Simulation summary

Co-Cu-Al compound CoCu3Al3 [Imm2, no. 44], (100)-plane biaxial strain: +0.75% by PBEsol (remark: doubtful) => out-of-plane strain normal to (100) -0.776 %
cobalt copper silicide CoCuSi2 [Pmn21, no. 31], (100)-plane biaxial strain: -0.75% by PBE (remark: doubtful) => out-of-plane strain normal to (100) 0.883 %
tantalum niobium vanadium oxide TaNbV2O10 [Pm, no. 6], (100)-plane biaxial strain: +1.2% by r2SCAN => out-of-plane strain normal to (100) -1.050 %
Nb2CN [Pm], -3% biaxial strain in the (100) plane by r2SCAN => out-of-plane strain normal to (100) 2.441 %
GeSiN2O [Cm, no. 8], (100)-plane biaxial strain: -2.4% by PBE => out-of-plane strain normal to (100) 1.160 %
hafnium iridium rhodium arsenide HfIr3Rh3As4 [Amm2, no. 38], (100)-plane biaxial strain: +2% by PBE => out-of-plane strain normal to (100) -2.684 %
BaSrHf2O6 [Pmm2], +3% biaxial strain in the (100) plane by PBE => out-of-plane strain normal to (100) -1.420 %
WO2F2 [Pmc21], +1% biaxial strain in the (100) plane by rev-vdW-DF2 => out-of-plane strain normal to (100) -0.260 %
SnSSe [P21/m, no. 11], (100)-plane biaxial strain: -1.6% by PBE+D3(BJ) (remark: doubtful) => out-of-plane strain normal to (100) 1.307 %
copper zinc chromium oxide CuZnCr4O8 [I-4m2, no. 119], (100)-plane biaxial strain: +2.4% by PBEsol (remark: doubtful) => out-of-plane strain normal to (100) -2.264 %
L10 CuNi [P4/mmm, no. 123], (100)-plane biaxial strain: +4.5% by PBE (remark: doubtful) => out-of-plane strain normal to (100) -2.825 %
iron carbide Fe3C [Pnma, no. 62], (100)-plane biaxial strain: +0.75% by PBEsol (remark: doubtful) => out-of-plane strain normal to (100) -0.604 %
lanthanum yttrium niobium oxide LaYNb2O8 [P2, no. 3], (100)-plane biaxial strain: +0.75% by r2SCAN => out-of-plane strain normal to (100) -0.572 %